First-principles data

formula & symmetry & case & theory & remark & result \\
\hline
bare monoclinic HfO2(-111) & - & Si atom (bonded to 3 H and N; one of 2 alike) of intact adsorbed trisilylamine, coverage 0.76 per nm² & r2SCAN ΔSCF on r2SCAN+rVV10 geometries & not checked against measurements; at best metastable, as a reacted form is lower & core-level Si 2p3/2 binding-energy shift (relative to Si bonded to 3 H and N in gaseous SiH3(NSi2H6)) -0.69 eV; initial-state part of the Si 2p3/2 shift (relative to Si bonded to 3 H and N in gaseous SiH3(NSi2H6)) 0.69 eV; final-state (screening) part of the Si 2p3/2 shift (relative to Si bonded to 3 H and N in gaseous SiH3(NSi2H6)) -1.38 eV \\
zinc-blende AsGa & - & Ta_i, spin magnetic moments of 2 and 1 μB in charge states +1 and 0, respectively & HSE06 & such values missed their lab check & emission width at 0 K (hole capture at charge 0) 0.12 eV \\
hydroxylated anatase TiO2(001), with 4.7 terminal OH per nm² & - & O atom (bonded to C, and to Ti of the surface) of intact adsorbed MeCHO, coverage 0.78 per nm² & HSE06 ΔSCF on r2SCAN+rVV10 geometries & not checked against measurements; the real surface's full reconstruction is left out; at best metastable, as a reacted form is lower; less sure, as electrons probably drifted into a level that the hole pulls down & core-level O 1s binding-energy shift (relative to O bonded to C in gaseous MeCHO) -0.03 eV \\
hydroxylated (-111) surface of monoclinic ZrO2 with 4.5 bridging OH groups per nm² & - & Ta atom (bonded to 5 Cl, and to O of the surface) of intact adsorbed TaCl5, surface coverage 0.75 nm⁻² & PBEsol ΔSCF on r2SCAN+rVV10 geometries & its lab check passed, but had no case like this; its calibration, in a metal, may not carry over; a bond of the surface opens; less sure for a transition metal in a compound & core-level Ta 4f7/2 binding energy (from the vacuum level of the adsorbate-free surface, calibrated to one measured line) 30.65 eV \\
cleavage of the Si–O bond by H3PO4 in water for the Si(OH)3-OSi(OH)3 cluster model of SiO2 & - & 1 additional explicit water molecule(s), etchant 1 mol/L, associative pathway & PBE0-D3(BJ)/SMD//B3LYP-D4 & this method missed its lab check & Gibbs energy of the reactant complex relative to the separated reactants (25 °C) -12.0 kJ/mol; Gibbs energy of the first transition state relative to the separated reactants (Si-O forms and H transfer, 25 °C) 58.3 kJ/mol; Gibbs energy of the first intermediate relative to the separated reactants (adduct, 25 °C) 29.0 kJ/mol; Gibbs energy of the second transition state relative to the separated reactants (2 H transfers, 25 °C) 68.3 kJ/mol; Gibbs energy of the second intermediate relative to the separated reactants (adduct, 25 °C) 55.7 kJ/mol; Gibbs energy of the third transition state relative to the separated reactants (Si-O breaks, 25 °C) 63.6 kJ/mol \\
a single W adatom on Cu(111) with Al in a quarter of its top layer & - & - & r2SCAN+rVV10 & functionals disagree on its spin; the added element's arrangement is assumed & energy change on exchange with a surface atom -1.972 eV \\
(101) surface of α-cristobalite SiO2 with 4.9 Q³ silanols/nm² & - & band of the antisymmetric Ru-C stretch of CH bonded to two C and Ru (mixed with the skeletal bend at CH bonded to two C and Ru; one mode per cell) at the reacting site before the step O-Ru(C5H5)* + HCOOH → O-Ru(O2CH)* + CpH (earlier: RuCp2 binds at O-H and loses Cp as CpH), cell area 1.6 nm² & r2SCAN+rVV10 & such values missed their lab check in r2SCAN+rVV10 & harmonic wavenumber 477 cm-1; harmonic wavenumber with D in place of H 447 cm-1 \\
OH adsorbed on Ru/Si-terminated CsCl-type RuSi(110) precovered with 12.3 Si per nm² & - & 0.97 nm² cell & rev-vdW-DF2 & - & net Bader charge on the adsorbate -0.87 e; work function change on adsorption -0.55 eV; highest harmonic wavenumber of the adsorbate 3574 cm-1 \\
Au & Fm-3m & F migration by the interstitial mechanism, under 1 bar each of HF and H2, as if the solution stayed dilute and no compound formed & r2SCAN + harmonic transition-state theory & not checked against measurements & log10 of the permeability in atoms/(m s) (100 °C) -21.5; log10 of the permeability in atoms/(m s) (400 °C) -3.8; log10 of the permeability in atoms/(m s) (800 °C) 4.4 \\
MgO/ZnO superlattice (rock salt, (001) orientation) & - & repeat unit of 1 then 1 cation planes, zero applied stress, space group P4/mmm, axes a ≤ b of the pseudocubic cell & LDA & the same calculation in r2SCAN+rVV10 missed its lab check & soft-mode frequency along a 189 cm-1; soft-mode frequency along b 189 cm-1; soft-mode frequency along c 259 cm-1; soft-mode share of the ionic permittivity along a 0.19; soft-mode share of the ionic permittivity along b 0.19; soft-mode share of the ionic permittivity along c 0.52 \\
HfO2:Lu (Pca2₁, 6.25% cation-site substitution, 1.56% of O sites vacant for charge balance) & - & (001) epitaxial film, -2% biaxial strain, alloy modeled by one Hf30Lu2O63 SQS, polarization reversal of 32 formula units along the lowest path found without constraints & HSE06 on r2SCAN+rVV10 geometries & not checked against measurements; the path passes a structure below both polar states & switching barrier 30.9 meV per formula unit \\
diffusion of the pair of substitutional Cl and a vacancy on Si sites along the (011) twin boundary in MnP-type NiSi & - & - & GGA-PBEsol & not checked against measurements & segregation energy from the same defect in bulk NiSi (negative if bound) -0.40 eV \\
H-terminated Si0.5Ge0.5(100)-(2×1) with one H per dimer atom & - & etch step (*GeH)(*Si)2SiH + F2(g) → (*GeH)(*Si)SiHF + *SiF (F2 breaking the Si-Si back bond), Si site, nearest neighbors before the step: H 1.49 Å, Si 2.35 Å, Si 2.36 Å, Ge 2.46 Å, bond broken: 2.36 Å, cell area: 1.22 nm² & HSE06-D3(BJ)//r2SCAN+rVV10 & its k-points omit Γ, so the gap may be too wide; one random arrangement of the alloy & calculated gap of the thin slab with its surface states (before the step) 2.07 eV; highest occupied level of the slab (before the step, relative to vacuum) -5.26 eV; lowest unoccupied level of the slab (before the step, relative to vacuum) -3.19 eV; calculated gap of the thin slab with its surface states (after the step, with any gaseous product gone) 2.13 eV; highest occupied level of the slab (after the step, with any gaseous product gone, relative to vacuum) -5.54 eV; lowest unoccupied level of the slab (after the step, with any gaseous product gone, relative to vacuum) -3.41 eV \\
hydroxyl-terminated α-Al2O3(0001) at a bridging OH coverage of 15.3 nm⁻² & - & C atom (in a molecule with no bond to the surface; bonded to 2 H, N and C; one of 2 alike) of intact adsorbed SiMe3(NEt2), surface coverage 0.73 nm⁻² & r2SCAN ΔSCF on r2SCAN+rVV10 geometries & its lab check passed, but had no case like this & core-level C 1s binding energy (from the vacuum level of the adsorbate-free surface, calibrated to one measured line) 290.03 eV \\
further H atom added to Rh(211) with an existing H coverage of 11.2 atoms nm⁻² & - & surface cell area 1.07 nm² & optB88-vdW//rev-vdW-DF2 & the same calculation in rev-vdW-DF2 missed its lab check on clean surfaces & formation energy (against H2(g)) -0.40 eV; change in adsorption energy from the clean surface (positive if weaker) 0.12 eV \\
the reaction Ir(C2H4)2(acac)* → Ir(C2H4)(acac)* + C2H4* on Ir(211) precovered with 5.5 H per nm² & - & 1.82 nm² cell, acac: acetylacetonate & rev-vdW-DF2 & this method missed its lab check on clean surfaces' barriers; DFT didn't follow the whole path; the clean surface's value is doubtful & energy of the transition state less that on the clean surface, both relative to the gas 1.12 eV \\
amorphous indium-gallium oxide (2:1 In:Ga) & - & O atom (bonded to 4 In; 2.44 Å from the defect) at an O vacancy (charge +2; the missing O was bonded to 3 In and 1 Ga; nearest metals Ga at 1.8 Å, In at 2.1 Å, In at 2.1 Å, In at 2.6 Å and Ga at 3.8 Å) & HSE06 on r2SCAN geometries & such values missed their lab check; a learned potential made the glass; includes a lasting rearrangement of the glass & quadrupole coupling C_Q of ¹⁷O -1.81 MHz \\
hexagonal GaN & - & N_i-Mn_Ga associate, charge +1, spin 2, about Cs symmetry, nucleus: N with 1 N at 1.27 Å, 2 Ga at 2.01 Å and 1 Mn at 2.03 Å, part of the defect, 2.03 Å from the atom with the most spin & r2SCAN on HSE06 geometries & a state with opposed spins is lower; not HSE06's ground state; in a test radical the isotropic part was over 25% off the all-electron value & isotropic ¹⁴N hyperfine coupling a 5.26 MHz; axial ¹⁴N hyperfine coupling b (A∥ = a + 2b) 4.00 MHz \\
Hf0.5Zr0.5O2:Ba (Pca2₁, 6.25% cation-site substitution, 3.12% of O sites vacant for charge balance) & - & Hf15Zr15Ba2O62 SQS supercell, one configuration, matched to the polar phase's (001) plane at -2% biaxial strain, own lowest-energy orientation & LDA & not checked against measurements & shortest edge of the pseudocubic cell 4.892 Å; middle edge of the pseudocubic cell 5.136 Å; longest edge of the pseudocubic cell 5.260 Å \\
amorphous La2Si2O7 & - & reaction Si-O + HBr → Si-Br + H-O of one molecule with one Si-O bond, at one 1.66 Å bond picked for a low transition state, with the attacked Si bonded to 4 O, and the leaving O to 2 Si at an angle of 123° to the bond & r2SCAN+rVV10 & barely checked against measurements; a learned potential made the glass; other bonds change too; probably about 0.2 eV too low, to judge by coupled cluster on molecules; the search is unsure in glasses with a metal; the highest of 2 saddles & transition-state energy (relative to the free gas and the empty glass) 1.22 eV \\
the gas-phase ion-pair formation e⁻ + AsCl2(NiPr2) → AsCl2⁻ + NiPr2⁺ (rearranged) + e⁻ & - & - & B2GP-PLYP-D3(BJ)//ωB97X-D3(BJ) & not checked against measurements; a ground state's spin is unsure & thermochemical threshold energy at 0 K 5.49 eV \\
N2OSi2 & Cmc2_1 & Ni_Si, charge +1, spin 5/2, about C1 symmetry, nucleus: Si with 1 O at 1.61 Å and 3 N at 1.71 to 1.74 Å, 3.09 Å from the atom with the most spin, mean of 2 alike & r2SCAN on HSE06 geometries & - & net spin on the atom (in its Voronoi cell) 0.003 electrons \\
Si(100)-(2×1), with one Cl on each dimer atom & - & recoil ejection of Si from the surface, kick along the outward normal to the Si atom, which has 4 Si-Si bonds to the surface and lies 3.15 Å below the highest atom, 1.18 nm² cell at 0 K, one trajectory after a recoil of 13.44 eV & r2SCAN molecular dynamics & - & kinetic energy of the Si along the normal (at 203.5 fs) 0.27 eV \\
the reaction SiH3N(CH3)2* → N(CH3)2* + SiH3* on Si-terminated Mo3Si(110) precovered with 3.7 PF3 per nm² & - & 1.35 nm² cell & harmonic transition-state theory on r2SCAN+rVV10//rev-vdW-DF2 & the same calculation in rev-vdW-DF2 missed its lab check on clean surfaces' barriers; the layer rearranges into a higher form than its reference, and a lower one may exist; may be too fast, as any rise to the separated fragments isn't counted & log10 of the forward rate constant in s⁻¹ (200 °C) -2.1; log10 of the forward rate constant in s⁻¹ (300 °C) 0.8; log10 of the forward rate constant in s⁻¹ (400 °C) 2.8 \\
Ge(100)-2×1 with the dangling bond of every dimer atom saturated by one H & - & etch step (*Ge)2(*GeH)Ge• + CF3I(g) → (*Ge)2(*GeH)GeI + CF3(g) (the dangling bond taking I from CF3I), 1.28 nm² surface cell & rev-vdW-DF2//r2SCAN+rVV10 & r2SCAN+rVV10 missed its lab check on barriers; no saddle was found; semilocal DFT tends to lower or remove radicals' barriers; the barrier from the intact adsorbed state is unknown & overall barrier (largest rise from any state to a later one, desorption included) 0.16 eV \\
reaction Ru(CH3)Cp(CO)2* + O* → Ru(cyclo[CCHCHCHCH])(CH3)(CO)2* + OH* on Ru(0001) precovered with 10.1 O per nm² & - & surface cell area 1.59 nm² & rev-vdW-DF2 & - & C-H distance in the transition state (breaking bond) 1.51 Å; H-O distance in the transition state (forming bond) 1.24 Å; magnitude of the transition state's imaginary frequency (rigid slab) 1340 cm-1; net Bader charge on the adsorbate in the transition state -0.49 e; zero-point correction to the forward barrier -0.17 eV \\
amorphous indium-zinc oxide (1:5 In:Zn) & - & Zn atom (bonded to 4 O at 1.94 to 2.08 Å), no defects, quench #5 & LAK on r2SCAN geometries & such values missed their lab check; a learned potential made the glass; the sign means little, as η is near 1 & quadrupole coupling C_Q of ⁶⁷Zn 15.9 MHz \\
the reaction Al(CH3CH(CH2)CH3)3Cl* → Al(CH3CH(CH2)CH3)2Cl* + CH3CH(CH2)CH3* on Al/Cu-terminated η2-CuAl(001) (axes b < c < a) & - & - & optB88-vdW//rev-vdW-DF2 & the same calculation in rev-vdW-DF2 missed its lab check & activation barrier from the adsorbed reactant 0.72 eV \\
clean Si(001)-2×1, with its top layer of Ge & - & neutral S atom on Si's site, 2.36 nm² cell & r2SCAN+rVV10 & its electronic state is in doubt; the dopant has lost some of that site's bonds & mean length of the S atom's bonds to the host (in the sixth atomic layer) 2.33 Å \\
diamond (Fd-3m) with Te on 0.781% of the C sites (1.4×10²¹ cm⁻³) & - & periodic array of neutral dopants, at the undoped r2SCAN lattice, site symmetry 3m, no spin-orbit coupling & HSE06 on r2SCAN geometries & not checked against measurements; another form is close in energy, and other methods may prefer it & calculated mean energy of the impurity band in the gap (above the valence band edge) 4.08 eV; calculated bottom of the impurity band in the gap (above the valence band edge) 3.80 eV; calculated top of the impurity band in the gap (above the valence band edge) 4.20 eV; filling of the impurity band in the gap 100 %; share on Te of the impurity band in the gap 37 %; share on Te's neighbors of the impurity band in the gap 32 % \\
V_O–Cl complex near the Si(001)/Si4O5N2 interface & - & 0.3 angstroms inside the Si4O5N2 (amorphous) from interface 1 & HISS & one site in one model; the passivant doesn't stay bonded at the defect; its depth differs with its charge; not checked against measurements & binding energy (positive if bound) relative to a free Cl atom (Fermi level at the CBM of Si) 2.28 eV \\
F-adsorbed Nb(110) (θ = 1.1 F/nm², initially adsorbate-free surface) & - & reaction 1/2 F2(g) → F(surface), 0.92 nm² surface cell & rev-vdW-DF2//r2SCAN+rVV10 & r2SCAN+rVV10 missed its lab check & mean reaction energy (from zero up to this coverage) -4.70 eV \\